- Si(110)–SiO2 interface, Si atom (bonded to 1 H at 1.48 Å and 3 Si at 2.31 to 2.35 Å; 0.9 Å into the Si from the interface) in a stack: hybrid DFT (HSE06) (remark: one small model of the interface) ground-state IAO charge of Si -0.02 e
- hydroxylated m-HfO2(-111) (2.3 terminal OH and 2.3 μ-OH per nm²), band of the antisymmetric Hf-O stretch of O bonded to three Hf (mixed with the skeletal bend at Hf bonded to Cl and six O; one mode per cell) at the reacting site before the step O-HfCl3* + H2O → O-HfCl2(OH)* + HCl (earlier: HfCl4 binds at O-H and loses Cl as HCl), 1.3 nm² per periodic cell: rev-vdW-DF2 average length of the stretching bonds 2.030 Å
- the gas-phase oxidative addition Ru(acac)2(CO) + HCl → RuH(acac)2Cl(CO), acac: acetylacetonate: ωB97M-V//ωB97X-D3(BJ) (remark: this method missed its lab check on transition metals' reaction enthalpies; a species has a lower, rearranged form) molar reaction enthalpy ΔrH at T = 298 K 35.0 kJ/mol, molar Gibbs energy change on reaction at 100 °C and a pressure of 1 bar 89.2 kJ/mol, molar Gibbs energy change on reaction at 200 °C and a pressure of 1 bar 103.9 kJ/mol, molar Gibbs energy change on reaction at 300 °C and a pressure of 1 bar 118.6 kJ/mol, molar Gibbs energy change on reaction at 400 °C and a pressure of 1 bar 133.1 kJ/mol
- amorphous InGaO_x (In/Ga = 3/1), O atom (bonded to 2 In and 2 Ga; 2.97 Å from the defect) at an O vacancy holding two H (charge 0; as two H on metals; the missing O was bonded to 1 In and 2 Ga; nearest metals Ga at 1.8 Å, In at 2.2 Å, Ga at 2.5 Å, Ga at 2.9 Å and Ga at 3.5 Å): LAK on r²SCAN geometries (remark: such values missed their lab check; a learned potential made the glass) nuclear quadrupole coupling constant C_Q of ¹⁷O 4.28 MHz
- CH2CHN(CH2)CH2 on Si-terminated NiSi2(111): RPBE//rev-vdW-DF2 (remark: the same calculation in rev-vdW-DF2 missed its lab check) E_f [CH4(g)/NH3(g)/H2(g) reference] 5.25 eV
- gas-phase insertion MoH2Cp2 + SiF2 → MoH(SiHF2)Cp2: ωB97M-V//ωB97X-D3(BJ) Eckart κ(T) for the highest transition state at T = 100 °C 1.1, Eckart κ(T) for the highest transition state at T = 200 °C 1.1, Eckart κ(T) for the highest transition state at T = 300 °C 1.1, Eckart κ(T) for the highest transition state at T = 400 °C 1
- InGaZnO4 in a low-density amorphous state at 5.24 g/cm³, O atom (bonded to 1 In and 2 Ga; 3.23 Å from the defect) at interstitial H (charge -1; as H on metal; nearest metals In at 1.9 Å, In at 2.1 Å, Ga at 3.1 Å, Zn at 3.3 Å and Zn at 3.5 Å): DFT (r2SCAN) (remark: such values missed their lab check; a learned potential made the glass; usually not the lowest form at this charge) nuclear quadrupole coupling constant C_Q of ¹⁷O 5.38 MHz, asymmetry parameter η of the electric field gradient tensor 0.80
- In-Ga-Zn oxide (amorphous, 5:1:3 metal atomic ratio), In atom (with a share of the trapped electrons; neighbours O at 2.26, 2.32, 2.47 and 2.51 Å; nearest metal Ga at 3.12 Å; 3.08 Å from the defect) at interstitial H (charge -1; as a hydroxyl; nearest metals Zn at 2.4 Å, In at 2.5 Å, In at 2.6 Å, In at 2.9 Å and In at 3.1 Å): DFT (r2SCAN) (remark: not checked against measurements; a learned potential made the glass; it may ionize in a larger cell; metals trap two of the electrons, and in HSE06 such forms are almost never as stable as charge +1; includes a lasting rearrangement of the glass; without the cell's charged background, about 0.2 eV higher per unit of positive charge; with the core hole its sign may differ) ΔEB(In 1s, initial state) with respect to the pristine-film In average 0.49 eV, initial-state In 1s core-level binding energy shift relative to the same atom in the defect-free structure -0.01 eV
- amorphous SiO2 with 4.1 OH per nm², reaction [C2H3O2]* + Ru(PhEt)(Et-chd) → [C2H3O2]Ru(PhEt)* + Et-chd (Ru(PhEt)(Et-chd) = (1-ethyl-1,4-cyclohexadiene)(ethylbenzene)ruthenium) at a full inhibitor layer of acetic acid (bound by AcOH + OH* → C2H3O2* + H2O; 3.4 per nm²), 1.45 nm² cell, gas at 10 Pa: transition-state theory on rev-vdW-DF2//r²SCAN+rVV10 (remark: not checked against measurements; from a constrained structure, not a true saddle; one patch of a glass that a learned potential made; the products lie above the transition state; the slab has a lower form; with estimated vibrations) log10 of net reaction events per site per second at 150 °C, disregarding competing reactions -23.2, log10 of net reaction events per site per second at 250 °C, disregarding competing reactions -19.1, log10 of net reaction events per site per second at 350 °C, disregarding competing reactions -16.3
- gas-phase ion-pair formation e⁻ + Zr(OMe)2 → Zr(OMe)⁺ + OCH3⁻ + e⁻: CCSD(T)//ωB97X-D3(BJ) (remark: not checked against measurements; a ground state's spin is unsure) thermochemical reaction threshold ΔE(0 K) 9.51 eV
- gaseous CH2FCF2, name: 1,1,2-trifluoroethyl radical: ωB97M-V//ωB97X-D3(BJ) (remark: not checked against measurements) vertical ionization energy 9.69 eV, vertical electron affinity (VEA) 0.30 eV, adiabatic electron affinity (anion is a weakly bound complex of fragments) 2.20 eV, vertical detachment energy (VDE) of the anion as a loosely bound fragment complex 4.34 eV
- conversion of adsorbed CH2CH and adsorbed oxygen into adsorbed CH2C and adsorbed OH on Ru(10-15): RPBE//rev-vdW-DF2 activation energy Ea (reference: reactants adsorbed separately) 1.28 eV
- GaN(0001), with three F for every four top Ga atoms, etch step *GaF2 + *N + HF(g) + H2O(g) → *GaF2-F + *N-H + H2O(g) (HF splitting its H-F bond over GaF2 and N, with H2O as the proton's relay), 1.05 nm² slab cell: rev-vdW-DF2//r²SCAN+rVV10 (remark: not checked against measurements; the polar slab has an unscreened field) coadsorption energy of the two molecules before reaction (negative = bound) -2.77 eV
- the gas-phase reaction Ru(chd)(CO)2 + Si(NH2)4 → RuH(NHSi(NH2)3)(chd)(CO)2, second reactant: a molecular model of an amino group; surface modeled: silicon nitride; chd: 1,3-cyclohexadiene: r²SCAN-D4//ωB97X-D3(BJ) (remark: not checked against measurements; a species has a lower, rearranged form; the path may end in a higher isomer of the product) molar reaction enthalpy ΔrH at T = 298 K 20.8 kJ/mol
- TaSi2(10-10) surface (P6_422, No. 181), outer planes as cut: Ta2/Si/Si2/Ta at depths of 0.0/0.8/1.4/2.1 Å: r²SCAN+rVV10//rev-vdW-DF2 (remark: not checked against measurements) workfunction 4.10 eV; vs observed: TaSi2 (P6222): work function 4.71 eV (298 K)
- I atom loss from gaseous CHClI to form CHCl: B2GP-PLYP-D3(BJ)//ωB97X-D3(BJ) (remark: not checked against measurements; a ground state's spin is unsure) energy required to break the bond at T = 0 K 2.42 eV
- pristine W(110), (cyclopentadienyl)tris(dimethylamido)hafnium adsorbed on a full inhibitor layer of butanoic acid (bound by nPrCOOH → C4H7O* + O* + ½ H2; 4.0 per nm²), less one molecule per cell,, in-plane cell area 1.48 nm²: transition-state theory on rev-vdW-DF2//r²SCAN+rVV10 (remark: not checked against measurements; with estimated vibrations) Ea(molecular desorption, 250 °C) in the Arrhenius rate law 1.47 eV, log10(k_des/s⁻¹) for molecular desorption at 150 °C 6.5, log10(k_des/s⁻¹) for molecular desorption at 250 °C 9.8, log10(k_des/s⁻¹) for molecular desorption at 350 °C 12.1
- SiHN(C(CH3)(NCH3))(CH3)* on CoSi(100) (Co/Si termination): rev-vdW-DF2 q_Bader(ads) -0.11 e, ΔΦ (after minus before adsorption) at one adsorbate per 1.17 nm² -1.31 eV, highest harmonic wavenumber of the adsorbate 3085 cm⁻¹
- polar dissociation of an isolated PdF3 molecule to PdF2⁺ and F⁻ by electron impact: PBE0-D3(BJ)//ωB97X-D3(BJ) (remark: not checked against measurements; a ground state's spin is unsure) thermochemical reaction threshold ΔE(0 K) 10.04 eV
- Cu (Fm-3m), under a constant hydrostatic pressure of 8 GPa: RPBE lattice parameter a 3.605 Å; vs observed: Cu (ccp, Fm-3m) at ambient pressure: a = 3.615 Å
- vacancy-compensated Y-doped Pca2₁ ZrO2, Y on 6.25% of cation sites and vacancies on 1.56% of O sites, εxx = εyy = -3% referred to the polar phase's (111) plane, this phase's own lowest-energy orientation, one SQS realization, Zr30Y2O63: r²SCAN+rVV10 mean atomic charge of Y from Bader analysis 2.23 e, mean atomic charge of Zr from Bader analysis 2.68 e, mean atomic charge of O from Bader analysis -1.35 e
- N_O in amorphous In-Ga-Zn-O (In:Ga:Zn = 1:4:1), at an O site with original Ga–O bond lengths of 1.88, 1.89 and 2.00 Å: HISS (remark: a learned potential made the glass; not checked against measurements, and a related check on crystals missed; one site in one model; may include the glass's own relaxation; includes a lasting rearrangement of the glass) transition level (+/-) below Ec 1.91 eV, transition level (+/-) above Ev 2.08 eV
- nitrogen substituting for oxygen together with added hydrogen near the amorphous Al2O3/amorphous InGaZn4O7 interface, z = 6.4 Å into amorphous InGaZn4O7, with z = 0 at interface 1: DFT (r2SCAN) (remark: one site in one model; one charge is only metastable; the glass itself may hold the carrier; includes a wider rearrangement of the stack; the same calculation in HSE06 missed its lab check) +1/0 CTL referenced to the VBM of amorphous InGaZn4O7 -0.03 eV
- anatase TiO2 (I41/amd), Al on Ti's site, charge 0, spin 1/2, about Cs symmetry: hybrid DFT (HSE06) (remark: a lower, rearranged state exists) total spin population on the Al atoms -0.01 electrons, total spin population on the O atoms 1.05 electrons, total spin population on the Ti atoms -0.04 electrons